Computed values

Within LAK on r2SCAN geometries, germanium (space group Fd-3m) substitutionally doped with arsenic to 2.0×10²⁰ atoms/cm³ (0.463 atomic percent) (periodically repeated neutral dopants, lattice constants fixed at the undoped r2SCAN values, no SOC, L-point conduction band edge) (remark: the same calculation in HSE06 missed its lab check) is found to have a calculated carrier-induced bandgap shift at matched electron density (undoped host, uniform neutralising background) of -0.003 eV. F-43m InAs containing 6.6×10²⁰ cm⁻³ of Ge_As defects (3.7% of As sites) (ordered doping with neutral centers, lattice parameters constrained to undoped r2SCAN+rVV10 values, excluding spin-orbit coupling) was studied in r2SCAN (remark: the same calculation in HSE06 missed its lab check), where its calculated ΔE<sub>g</sub> (undoped host, same hole density, jellium background) equals 0.012 eV, its absorption-edge blueshift for the pristine host with as many holes and a uniform compensating background equals 0.442 eV, its m*<sub>h</sub>,opt of the undoped host at matched carrier density with jellium compensation equals 0.482 mₑ and its unscreened plasma energy of the undoped host at the same hole concentration with a jellium background equals 1.37 eV. Within r2SCAN, F-43m InP containing 3.1×10²⁰ cm⁻³ of Si_In defects (1.56% of In sites) (ordered doping with neutral centers, lattice parameters constrained to undoped r2SCAN+rVV10 values, excluding spin-orbit coupling) (remark: the same calculation in HSE06 missed its lab check) is found to have a calculated carrier-induced bandgap shift at matched electron density (undoped host, uniform neutralising background) of -0.005 eV. Within LAK on r2SCAN geometries, crystalline InGaZnO<sub>4</sub> (R3m) at a substitutional Ge doping level of 1.4×10²¹/cm³ (Zn-site fraction 11.1%) (layered Ga/Zn ordering, periodically repeated neutral impurities, r2SCAN lattice of the pure host crystal, spin-orbit coupling not included) (remark: the same calculation in HSE06 missed its lab check) is found to have a calculated carrier-induced bandgap shift at matched electron density (undoped host, uniform neutralising background) of 0.033 eV, an optical band gap widening (undoped host, same electron concentration, jellium background) of 1.894 eV, an electron optical effective mass (undoped host, same electron concentration, jellium background) of 0.623 mₑ and an unscreened Drude plasma energy with the dopants replaced by jellium at the same free-electron density of 2.46 eV. Within r2SCAN, F-43m SiGe containing 2.2×10²⁰ cm⁻³ of Bi_Ge defects (0.926% of Ge sites) (ordered alloy phase, periodic dopants in the neutral charge state, undoped r2SCAN lattice vectors, spin-orbit effects omitted) (remark: the same calculation in HSE06 missed its lab check) is found to have a calculated carrier-induced bandgap shift at matched electron density (undoped host, uniform neutralising background) of -0.002 eV, an electron optical effective mass (undoped host, same electron concentration, jellium background) of 0.315 mₑ and an unscreened Drude plasma energy with the dopants replaced by jellium at the same free-electron density of 0.974 eV. Within TASK on r2SCAN geometries, heavily Sb-doped Si<sub>3</sub>Ge (P-4m2) with 0.694% substitution on the Si sublattice (2.5×10²⁰ cm⁻³) (ordered alloy, periodic array of neutral dopants, site beside 2 Si and 2 Ge, at the undoped r2SCAN lattice, site symmetry mm2, no spin-orbit coupling) (remark: the same calculation in HSE06 missed its lab check; another form is close in energy, and other methods may prefer it) is found to have a calculated carrier-induced bandgap shift at matched electron density (undoped host, uniform neutralising background) of -0.010 eV. Within TASK on r2SCAN geometries, F-43m InP containing 7.3×10²⁰ cm⁻³ of Be_In defects (3.7% of In sites) (ordered doping with neutral centers, lattice parameters constrained to undoped r2SCAN+rVV10 values, excluding spin-orbit coupling) (remark: the same calculation in HSE06 missed its lab check) is found to have a calculated ΔE<sub>g</sub> (undoped host, same hole density, jellium background) of 0.017 eV, an absorption-edge blueshift for the pristine host with as many holes and a uniform compensating background of 0.385 eV, a m*<sub>h</sub>,opt of the undoped host at matched carrier density with jellium compensation of 0.503 mₑ and an unscreened plasma energy of the undoped host at the same hole concentration with a jellium background of 1.41 eV. Within r2SCAN, 4H-SiC (P63mc) doped with phosphorus to 1.3×10²¹ cm⁻³ (2.78% of the carbon sites) (r2SCAN cell dimensions of the dopant-free crystal, periodic neutral dopants, h site 4-fold coordinated by Si, local point group 3m, spin-orbit effects excluded) (remark: the same calculation in HSE06 missed its lab check; another form is close in energy, and other methods may prefer it) is found to have a calculated carrier-induced bandgap shift at matched electron density (undoped host, uniform neutralising background) of -0.012 eV, an electron optical effective mass (undoped host, same electron concentration, jellium background) of 0.443 mₑ and an unscreened Drude plasma energy with the dopants replaced by jellium at the same free-electron density of 2.05 eV. Within HSE06 on r2SCAN+rVV10 geometries, 2H-WSe2 (P63/mmc) with P on 6.25% of the Se sites (2.0×10²¹ cm⁻³) (bulk layered crystal, periodic array of neutral dopants, at the undoped r2SCAN+rVV10 lattice, no spin-orbit coupling) (remark: this method missed its lab check) is found to have a calculated ΔE<sub>g</sub> (undoped host, same hole density, jellium background) of -0.036 eV. crystalline InGaZnO<sub>4</sub> (R3m) at a substitutional Sn doping level of 1.4×10²¹/cm³ (In-site fraction 11.1%) (layered Ga/Zn ordering, periodically repeated neutral impurities, r2SCAN lattice of the pure host crystal, spin-orbit coupling not included) was studied in TASK on r2SCAN geometries (remark: the same calculation in HSE06 missed its lab check), where its calculated carrier-induced bandgap shift at matched electron density (undoped host, uniform neutralising background) equals -0.034 eV, its optical band gap widening (undoped host, same electron concentration, jellium background) equals 1.243 eV, its electron optical effective mass (undoped host, same electron concentration, jellium background) equals 0.473 mₑ and its unscreened Drude plasma energy with the dopants replaced by jellium at the same free-electron density equals 1.99 eV. Within r2SCAN, Sb-substituted Si (Fd-3m, dopant site fraction 3.12%, dopant density 1.5×10²¹ cm⁻³) (without spin-orbit coupling, periodic arrangement of neutral dopant atoms, undoped bulk r2SCAN cell dimensions) (remark: the same calculation in HSE06 missed its lab check) is found to have a calculated carrier-induced bandgap shift at matched electron density (undoped host, uniform neutralising background) of -0.016 eV, an electron optical effective mass (undoped host, same electron concentration, jellium background) of 0.368 mₑ and an unscreened Drude plasma energy with the dopants replaced by jellium at the same free-electron density of 2.41 eV. Within LAK on r2SCAN geometries, InP (F-43m) with Te on 1.56% of the P sites (3.1×10²⁰ cm⁻³) (periodic array of neutral dopants, at the undoped r2SCAN+rVV10 lattice, no spin-orbit coupling) (remark: the same calculation in HSE06 missed its lab check) is found to have a calculated carrier-induced bandgap shift at matched electron density (undoped host, uniform neutralising background) of -0.003 eV. Within TASK on r2SCAN geometries, β-phase Ga<sub>2</sub>O<sub>3</sub> (C2/m) doped on Ga sites to Hf/(Hf + Ga) = 1.67 at.% (6.3×10²⁰ Hf atoms/cm³) (neutral dopant in a periodic supercell, site coordinated by 6 O, undoped r2SCAN lattice parameters, without SOC) (remark: the same calculation in HSE06 missed its lab check) is found to have a calculated carrier-induced bandgap shift at matched electron density (undoped host, uniform neutralising background) of -0.024 eV, an optical band gap widening (undoped host, same electron concentration, jellium background) of 0.761 eV, an electron optical effective mass (undoped host, same electron concentration, jellium background) of 0.405 mₑ and an unscreened Drude plasma energy with the dopants replaced by jellium at the same free-electron density of 1.47 eV. Within TASK on r2SCAN geometries, F-43m SiGe containing 7.3×10²⁰ cm⁻³ of B_Si defects (3.12% of Si sites) (ordered alloy phase, periodic dopants in the neutral charge state, undoped r2SCAN lattice vectors, spin-orbit effects omitted) (remark: the same calculation in HSE06 missed its lab check) is found to have a calculated ΔE<sub>g</sub> (undoped host, same hole density, jellium background) of 0.018 eV, a m*<sub>h</sub>,opt of the undoped host at matched carrier density with jellium compensation of 0.294 mₑ and an unscreened plasma energy of the undoped host at the same hole concentration with a jellium background of 1.85 eV. Within TASK on r2SCAN geometries, InP (F-43m) with S on 6.25% of the P sites (1.2×10²¹ cm⁻³) (periodic array of neutral dopants, at the undoped r2SCAN+rVV10 lattice, no spin-orbit coupling) (remark: the same calculation in HSE06 missed its lab check) is found to have a calculated carrier-induced bandgap shift at matched electron density (undoped host, uniform neutralising background) of -0.042 eV. Within TASK on r2SCAN+rVV10 geometries, 2H-phase MoS<sub>2</sub> (P63/mmc) with 4.17% Nb-for-Mo substitution (dopant concentration 7.7×10²⁰ cm⁻³) (bulk layered compound, periodic impurities in the neutral charge state, lattice vectors from r2SCAN+rVV10 before doping, SOC off) (remark: the same calculation in HSE06 missed its lab check; the band edge that is followed isn't the host's outermost in this method) is found to have a calculated ΔE<sub>g</sub> (undoped host, same hole density, jellium background) of 0.007 eV. germanium (space group Fd-3m) substitutionally doped with boron to 6.8×10²⁰ atoms/cm³ (1.56 atomic percent) (periodically repeated neutral dopants, lattice constants fixed at the undoped r2SCAN values, no SOC, L-point conduction band edge) was studied in r2SCAN (remark: the same calculation in HSE06 missed its lab check; the band edge that is followed isn't the host's outermost in this method), where its calculated ΔE<sub>g</sub> (undoped host, same hole density, jellium background) equals 0.008 eV. cubic SiC (3C, F-43m) with 3.12% of the carbon atoms replaced by phosphorus (1.5×10²¹ cm⁻³) (without spin-orbit coupling, periodic arrangement of neutral dopant atoms, undoped bulk r2SCAN cell dimensions) was studied in LAK on r2SCAN geometries (remark: the same calculation in HSE06 missed its lab check), where its calculated carrier-induced bandgap shift at matched electron density (undoped host, uniform neutralising background) equals -0.051 eV, its electron optical effective mass (undoped host, same electron concentration, jellium background) equals 0.377 mₑ and its unscreened Drude plasma energy with the dopants replaced by jellium at the same free-electron density equals 2.35 eV. 2H-WS2 (P63/mmc) with Ta on 2% of the W sites (3.7×10²⁰ cm⁻³) (bulk layered crystal, periodic array of neutral dopants, at the undoped r2SCAN+rVV10 lattice, no spin-orbit coupling) was studied in TASK on r2SCAN+rVV10 geometries (remark: the same calculation in HSE06 missed its lab check), where its calculated ΔE<sub>g</sub> (undoped host, same hole density, jellium background) equals 0.003 eV, its m*<sub>h</sub>,opt of the undoped host at matched carrier density with jellium compensation equals 0.686 mₑ and its unscreened plasma energy of the undoped host at the same hole concentration with a jellium background equals 0.859 eV. cubic SiC (3C, F-43m) doped with 4.5×10²⁰ cm⁻³ B (0.926% of the Si sites) (without spin-orbit coupling, periodic arrangement of neutral dopant atoms, undoped bulk r2SCAN cell dimensions) was studied in TASK on r2SCAN geometries (remark: the same calculation in HSE06 missed its lab check), where its calculated ΔE<sub>g</sub> (undoped host, same hole density, jellium background) equals 0.012 eV, its m*<sub>h</sub>,opt of the undoped host at matched carrier density with jellium compensation equals 0.650 mₑ and its unscreened plasma energy of the undoped host at the same hole concentration with a jellium background equals 0.975 eV. 4H-SiC (P63mc) doped with antimony to 1.3×10²¹ cm⁻³ (2.78% of the silicon sites) (ordered array of neutral impurities on quasi-cubic (k) sites, 4 nearest-neighbor C, pure host's r2SCAN lattice, local symmetry 3m, spin-orbit coupling neglected) was studied in TASK on r2SCAN geometries (remark: the same calculation in HSE06 missed its lab check; another form is close in energy, and other methods may prefer it), where its calculated carrier-induced bandgap shift at matched electron density (undoped host, uniform neutralising background) equals -0.035 eV, its electron optical effective mass (undoped host, same electron concentration, jellium background) equals 0.427 mₑ and its unscreened Drude plasma energy with the dopants replaced by jellium at the same free-electron density equals 2.08 eV. Within HSE06 on r2SCAN geometries, 4H-SiC (P63mc) with Sb on 6.25% of the Si sites (3.0×10²¹ cm⁻³) (periodic array of neutral dopants, site beside 4 C (quasi-cubic), at the undoped r2SCAN lattice, site symmetry 3m, no spin-orbit coupling) (remark: this method missed its lab check; another form is close in energy, and other methods may prefer it) is found to have a calculated carrier-induced bandgap shift at matched electron density (undoped host, uniform neutralising background) of -0.092 eV, an electron optical effective mass (undoped host, same electron concentration, jellium background) of 0.482 mₑ and an unscreened Drude plasma energy with the dopants replaced by jellium at the same free-electron density of 2.94 eV. Within LAK on r2SCAN geometries, InAs (F-43m) at 6.25% Ge occupancy of the In site (1.1×10²¹ Ge atoms per cm³) (ordered doping with neutral centers, lattice parameters constrained to undoped r2SCAN+rVV10 values, excluding spin-orbit coupling) (remark: the same calculation in HSE06 missed its lab check) is found to have a calculated carrier-induced bandgap shift at matched electron density (undoped host, uniform neutralising background) of -0.014 eV. crystalline InGaZnO<sub>4</sub> (R3m) at a substitutional Hf doping level of 1.4×10²¹/cm³ (In-site fraction 11.1%) (Ga and Zn ordered into separate layers, periodic C<sub>1h</sub> impurity centers in the neutral charge state, lattice vectors from r2SCAN before doping, SOC off) was studied in TASK on r2SCAN geometries (remark: the same calculation in HSE06 missed its lab check; another form is close in energy, and other methods may prefer it), where its calculated carrier-induced bandgap shift at matched electron density (undoped host, uniform neutralising background) equals -0.034 eV, its optical band gap widening (undoped host, same electron concentration, jellium background) equals 1.243 eV, its electron optical effective mass (undoped host, same electron concentration, jellium background) equals 0.473 mₑ and its unscreened Drude plasma energy with the dopants replaced by jellium at the same free-electron density equals 1.99 eV. In2O3 (Ia-3) with H on 2.08% of the O sites (9.5×10²⁰ cm⁻³) (periodic array of neutral dopants, at the undoped r2SCAN lattice, no spin-orbit coupling) was studied in TASK on r2SCAN geometries (remark: the same calculation in HSE06 missed its lab check), where its calculated carrier-induced bandgap shift at matched electron density (undoped host, uniform neutralising background) equals -0.053 eV, its optical band gap widening (undoped host, same electron concentration, jellium background) equals 1.084 eV, its electron optical effective mass (undoped host, same electron concentration, jellium background) equals 0.395 mₑ and its unscreened Drude plasma energy with the dopants replaced by jellium at the same free-electron density equals 1.83 eV. F-43m InAs containing 6.6×10²⁰ cm⁻³ of Cd_In defects (3.7% of In sites) (ordered doping with neutral centers, lattice parameters constrained to undoped r2SCAN+rVV10 values, excluding spin-orbit coupling) was studied in r2SCAN (remark: the same calculation in HSE06 missed its lab check), where its calculated ΔE<sub>g</sub> (undoped host, same hole density, jellium background) equals 0.012 eV, its absorption-edge blueshift for the pristine host with as many holes and a uniform compensating background equals 0.442 eV, its m*<sub>h</sub>,opt of the undoped host at matched carrier density with jellium compensation equals 0.482 mₑ and its unscreened plasma energy of the undoped host at the same hole concentration with a jellium background equals 1.37 eV. Within TASK on r2SCAN geometries, cubic SiC (3C, F-43m) with 3.7% of the silicon atoms replaced by arsenic (1.8×10²¹ cm⁻³) (without spin-orbit coupling, periodic arrangement of neutral dopant atoms, undoped bulk r2SCAN cell dimensions) (remark: the same calculation in HSE06 missed its lab check) is found to have a calculated carrier-induced bandgap shift at matched electron density (undoped host, uniform neutralising background) of -0.053 eV, an electron optical effective mass (undoped host, same electron concentration, jellium background) of 0.354 mₑ and an unscreened Drude plasma energy with the dopants replaced by jellium at the same free-electron density of 2.64 eV. Within LAK on r2SCAN geometries, F-43m InAs containing 2.8×10²⁰ cm⁻³ of C_As defects (1.56% of As sites) (ordered doping with neutral centers, lattice parameters constrained to undoped r2SCAN+rVV10 values, excluding spin-orbit coupling) (remark: the same calculation in HSE06 missed its lab check) is found to have a calculated ΔE<sub>g</sub> (undoped host, same hole density, jellium background) of 0.002 eV, an absorption-edge blueshift for the pristine host with as many holes and a uniform compensating background of 0.242 eV, a m*<sub>h</sub>,opt of the undoped host at matched carrier density with jellium compensation of 0.483 mₑ and an unscreened plasma energy of the undoped host at the same hole concentration with a jellium background of 0.890 eV. Within r2SCAN, In-substituted Ge (Fd-3m, dopant site fraction 3.12%, dopant density 1.4×10²¹ cm⁻³) (periodically repeated neutral dopants, lattice constants fixed at the undoped r2SCAN values, no SOC, L-point conduction band edge) (remark: the same calculation in HSE06 missed its lab check; the band edge that is followed isn't the host's outermost in this method) is found to have a calculated ΔE<sub>g</sub> (undoped host, same hole density, jellium background) of 0.015 eV. Within HSE06 on r2SCAN geometries, F-43m InAs containing 5.6×10²⁰ cm⁻³ of C_As defects (3.12% of As sites) (ordered doping with neutral centers, lattice parameters constrained to undoped r2SCAN+rVV10 values, excluding spin-orbit coupling) (remark: this method missed its lab check) is found to have a calculated ΔE<sub>g</sub> (undoped host, same hole density, jellium background) of -0.008 eV, an absorption-edge blueshift for the pristine host with as many holes and a uniform compensating background of 0.382 eV, a m*<sub>h</sub>,opt of the undoped host at matched carrier density with jellium compensation of 0.449 mₑ and an unscreened plasma energy of the undoped host at the same hole concentration with a jellium background of 1.31 eV. ZnO (P63mc) with Ga on 2.78% of the Zn sites (1.2×10²¹ cm⁻³) (periodic array of neutral dopants, at the undoped r2SCAN lattice, no spin-orbit coupling) was studied in r2SCAN (remark: the same calculation in HSE06 missed its lab check), where its calculated carrier-induced bandgap shift at matched electron density (undoped host, uniform neutralising background) equals -0.025 eV, its optical band gap widening (undoped host, same electron concentration, jellium background) equals 1.335 eV, its electron optical effective mass (undoped host, same electron concentration, jellium background) equals 0.469 mₑ and its unscreened Drude plasma energy with the dopants replaced by jellium at the same free-electron density equals 1.86 eV. Within LAK on r2SCAN geometries, crystalline InGaZnO<sub>4</sub> (R3m) at a substitutional Si doping level of 1.4×10²¹/cm³ (Zn-site fraction 11.1%) (layered Ga/Zn ordering, periodically repeated neutral impurities, r2SCAN lattice of the pure host crystal, spin-orbit coupling not included) (remark: the same calculation in HSE06 missed its lab check) is found to have a calculated carrier-induced bandgap shift at matched electron density (undoped host, uniform neutralising background) of 0.033 eV, an optical band gap widening (undoped host, same electron concentration, jellium background) of 1.894 eV, an electron optical effective mass (undoped host, same electron concentration, jellium background) of 0.623 mₑ and an unscreened Drude plasma energy with the dopants replaced by jellium at the same free-electron density of 2.46 eV.